Calculated properties

compound; case; theory; remark; desorption energy of the gas-phase product [eV]
β-Si₃N₄(0001) slab capped with 6.0 NH₂/nm² and 6.0 NH/nm²; "etch step (*N)2SiF2 + HCl(g) + NH3(g) → (*N)SiClF2 + *NH + NH3(g) (HCl breaking the Si-N back bond, with NH3 as the proton's relay; once the site has reacted with 1 HF; the site also has a dative bond to *NH2), 1.50 nm² surface cell"; r²SCAN+rVV10; "not checked against measurements; a better way to the gas may need less; other bonds change too"; -0.01